Calculated properties

Task: estimate the r2SCAN with HSE06 band edges result for Ga incorporated on the Zn sublattice (Ga_Zn) in O1 Zn1 (remark: a further charge may be stable; this method missed its lab check).
Answer: highest stable charge 1 e and lowest stable charge 0.00 e